Simulation summary

* gas-phase reaction Ti(CH3CH(CH3)O)4 → Ti(CH3CH(CH2)O)(CH3CH(CH3)O)2 + CH3CH(CH3)OH: RPBE//PBE0-D3(BJ) (remark: not checked against measurements) ΔH_298K of reaction 174.1 kJ/mol
* (21-32) twin grain boundary in AlB2-structured TiB2: r2SCAN meta-GGA (remark: not checked against measurements) EGB 3.618 J/m², V_exc per unit area 0.26 Å
* fcc Co(111): RPBE workfunction 4.8 eV
* clean Si(001)-2×1, reaction SiCl4(g) → SiCl3* + Cl* (dissociative adsorption; the two halves go to the two atoms of one dimer) at whichever two nearby dimer atoms give the lowest path (bare Si and bare Si), 2.36 nm² cell: HSE06-D3(BJ)//r²SCAN+rVV10 (remark: r2SCAN+rVV10 missed its lab check on barriers) barrier height referenced to the adsorbed state 0.28 eV, apparent activation energy (TS relative to the separated reactants) -0.33 eV, barrier for the reverse reaction 2.47 eV, energetic span of the reaction path (largest rise from any state to a later one) 0.28 eV
* [Hf(NCS)(OH)3(H2O)2]⁰(aq), distorted octahedral, singlet, ligand bound by 1 N; ligand, in any protonation state: thiocyanate: ωB97M-V/SMD//B3LYP-D4 with no outer waters HOMO energy -8.925 eV, lowest unoccupied molecular orbital (LUMO) energy (state may be diffuse) 0.567 eV, solvation free energy (continuum model) -184.6 kJ/mol, total dipole moment 15.27 D
* gas-phase reaction Si(CH3)3(N(CH3)2) + Si(O)(OSiH3)3 → Si(CH2)(CH3)2(N(CH3)2) + Si(OH)(OSiH3)3, second reactant: a molecular model of a non-bridging oxygen, which is an Si-O radical; surface modeled: silica: ωB97X-D3(BJ) C–H interatomic distance for the bond that reacts in the first reactant 1.10 Å, BO_Mayer(C–H) of the reacting bond in reactant 1 0.92, Hirshfeld charge of the reaction-site C atom in the first reactant -0.24 e
* α-cristobalite SiO2(101) with a single-silanol density of 4.9 nm⁻², band of the C-C stretch of CH2 bonded to C and Si (mixed with the C-C stretch of CH3 bonded to C; skeletal bend at Si bonded to C and three O; the higher in wavenumber of 2 such; one mode per cell) at the reacting site after the step O-H* + Si(nPr)(OMe)3 → O-Si(nPr)(OMe)2* + MeOH, cell covering 1.6 square nanometres: DFT (PBEsol) (remark: the product may have lower forms) mean bond length ⟨r⟩ of the stretching bonds 1.533 Å
* interstitial H near the interface of Al2O3 on As-terminated In0.5Ga0.5As(001), 1.6 Å into the In0.5Ga0.5As from interface 2, the lower As-terminated (001) face of In0.5Ga0.5As against Al2O3, bonded to 1 As at charge +1, bonded to 1 As at charge -1, Fermi level at the VBM of In0.5Ga0.5As, against H2 molecules: HSE06 hybrid DFT (remark: one site in one model; its depth differs with its charge; not checked against measurements) formation energy of the defect with charge q = -1 0.88 eV
* cubic MoAl12 [Im-3], geometry optimized at the r²SCAN level: DFT (PBEsol) ballistic conductance per unit area across the (001) plane 0.339 ×10¹⁵ S/m², ballistic conductance per unit area across the (110) plane 0.352 ×10¹⁵ S/m², ballistic conductance per unit area across the (111) plane 0.348 ×10¹⁵ S/m²
* gas-phase reaction Mg(OEt)2 → MgH(OEt) + MeCHO: ωB97M-V//PBE0-D3(BJ) (remark: not checked against measurements; the saddle lies below the separated products) one-step enthalpy of the transition state relative to the reactants at 298 K 128.6 kJ/mol, ΔG‡ (298 K, 1 bar), one step 129 kJ/mol, ΔG‡ (500 K, 1 bar), one step 127 kJ/mol, ΔG‡ (700 K, 1 bar), one step 126 kJ/mol
* a-Hf2Si2O5N2, reaction Si-N + HF → Si-F + H-N of one molecule with one Si-N bond, at one 1.7 Å bond picked as typical, with the attacked Si bonded to 2 O and 2 N, and the leaving N to 3 Si at angles of 122° and 123° to the bond, in the product: r²SCAN+rVV10 (remark: a learned potential made the glass; the attacked bond doesn't fully break) leaving-group distance d(Si–N_lg) at the attacked Si 1.84 Å, distance from the molecule-derived F to the attacked Si site 1.69 Å, separation between the incoming molecule's F and the transferred H 3.40 Å, d(N_leaving–H_transferred) 1.03 Å
* rock salt Al0.67Sc0.33N with Mg on 4.17% of the cation sites and O on 4.17% of the anion sites, stress-free, one quasi-random Al30Sc16Mg2N46O2 cell: r²SCAN+rVV10 cell volume divided by the number of cation sites 18.82 Å³